Calculated properties

ordered ZnS$_{0.6}$Se$_{0.4}$ (100) surface in Imm2, #44, 3.9 Å film by PET-MAD-S 1.6 (machine-learned potential) → surface energy 0.40 J/m2
MgBeZn$_2$O$_4$ (100) surface in I$\bar{4}$2m, #121, 8.8 Å film by PBEsol → surface energy 2.69 J/m2
Y$_2$NiGe$_6$ (010) surface in Amm2, #38, 7.9 Å film by optPBE-vdW (remark: doubtful: it includes the strain energy of another functional's geometry) → surface energy 1.03 J/m2
barite-type KBF$_4$ (010) surface, 8.2 Å film by LDA (remark: doubtful: it includes the strain energy of another functional's geometry) → surface energy 0.27 J/m2